SevenNet-0 (machine-learned potential) predicts that rhombohedral Al5P3BiSb (R3m) has a VRH shear modulus G of 21.35 GPa, a Young's modulus (Voigt–Reuss–Hill average) of 57.48 GPa, an elastic constant C11 of 95.82 GPa, an elastic constant C12 of 43.72 GPa, an elastic constant C13 of 43.31 GPa and an elastic constant C33 of 110.0 GPa.

mBEEF gives TiPtAuZn (I-4m2) a N(E) within ~0.2 eV of E_F of 0.653 states/eV per atom and a mean magnitude of the group velocity on the Fermi surface of 4.665 10⁵ m/s.

r²SCAN+rVV10+SOC gives Ga4Al2AsSb5 (P3m1) a theoretical bandgap of 0.00 eV.

r²SCAN+D3(BJ) gives monoclinic InSb3STeSe4 (Cm) a theoretical bandgap of 0.55 eV.